Calculated properties

| Compound | Case | Theory | Remark | Result |
|---|---|---|---|---|
| the aqueous equilibrium [Cu(H2O)6]²⁺ + P2O7⁴⁻ ⇌ [Cu(P2O7)(H2O)4]²⁻ + 2 H2O | ligand, in any protonation state: pyrophosphate | ωB97M-V/C-PCM//B3LYP-D4 with no outer waters | the same calculation in ωB97M-V/SMD missed its lab check | log10 K$_{assoc}$ at T = 25 °C 46.4 |
| (11$\bar{2}$0) 180° domain wall in wurtzite BeO | armchair inversion domain boundary, +2% biaxial strain perpendicular to the c axis | r2SCAN+rVV10 | not checked against measurements | σ$_{DW}$ 239.8 mJ/m²; energy barrier for domain-wall motion by one step, per unit area 269.7 mJ/m²; threshold field for barrier-free displacement of the whole domain wall at 0 K 32 MV/cm; polarization difference across the domain wall 237.6 μC cm⁻² |
| low-density amorphous InGaZnO$_{4}$ (5.53 g/cm³) | O atom (bonded to 2 Ga and 1 Zn; 3.85 Å from the defect) at an O vacancy holding one H (charge -1; as H on metal; the missing O was bonded to 1 In, 1 Ga and 1 Zn; nearest metals Zn at 1.8 Å, In at 2.4 Å, Ga at 2.8 Å, In at 2.9 Å and Zn at 3.0 Å) | LAK on r2SCAN geometries | such values missed their lab check; a learned potential made the glass; metals trap two of the electrons, and in HSE06 such forms are almost never as stable as charge +1; includes a lasting rearrangement of the glass | ¹⁷O QCC (C_Q) 5.06 MHz |
| gaseous InCl(AsH3)⁻ | doublet, anion of: (arsine)chloroindium | ωB97X-D3(BJ) | - | zero-point vibrational energy 0.660 eV; lowest harmonic vibrational frequency 72 cm^-1; harmonic wavenumber of the highest-frequency mode 2277 cm^-1 |
| Ti$_{2}$SnC MAX phase | - | r2SCAN + spin-orbit coupling | not checked against measurements | areal ballistic conductance for transport normal to the (0001) plane 0.307 ×10¹⁵ S/m²; areal ballistic conductance for transport normal to the (10$\bar{1}$0) plane 0.638 ×10¹⁵ S/m²; areal ballistic conductance for transport normal to the (11$\bar{2}$0) plane 0.639 ×10¹⁵ S/m²; areal ballistic conductance for transport normal to the (10$\bar{1}$1) plane 0.640 ×10¹⁵ S/m²; direction-averaged specific Sharvin conductance 0.568 ×10¹⁵ S/m² |
| Nb atom adsorbed on Nb–Si-terminated C40-NbSi$_{2}$(11$\bar{2}$0) | most stable termination, unreconstructed | RPBE | not checked against measurements; this ideal face wouldn't be stable in equilibrium | effective energy of formation at 300 °C with respect to the bulk stoichiometric crystal 1.24 eV |
| an isolated pair of neutral Fe and Mo atoms | lowest electronic state found, relative to the separate atoms | scalar-relativistic CCSD(T) | not checked against measurements | interaction energy at a separation of 0.7 Å 529.0 eV; interaction energy at a separation of 0.8 Å 291.6 eV; interaction energy at a separation of 0.9 Å 166.6 eV; interaction energy at a separation of 1.2 Å 32.42 eV; interaction energy at a separation of 1.8 Å 0.276 eV; interaction energy at a separation of 2 Å -0.236 eV |
| the reaction CH3CHNCH3* → CH3CNCH3* + H* on Ru/Si-terminated CsCl-type RuSi(110) | - | r2SCAN+rVV10//rev-vdW-DF2 | not checked against measurements | energy change of the surface reaction, each species adsorbed on its own 0.01 eV |